DFT results

formula & space group & functional & formation energy [eV per atom] \\
\hline
SnB₂O₃F₂ & No. 157 & LDA & -2.76 \\
NbMo₃S₇Se & No. 8 & rVV10 & -0.97 \\
CuCdSn₄O₆ & No. 6 & r²SCAN & -1.18 \\
LaP₂ & No. 225 & RPA@r2SCAN & -0.24 \\